AlInPSb (P3m1), point defect V_In (q = 0), 36-atom supercell by DFT (LDA) => density of states within about 0.4 eV of the Fermi level 0.192 states/eV per atom
Ag₆YMg₅ (P2/m), point defect In_Mg (site 1 of 3), 10% In-doped by BEEF-vdW => density of states within about 0.4 eV of the Fermi level 0.356 states/eV per atom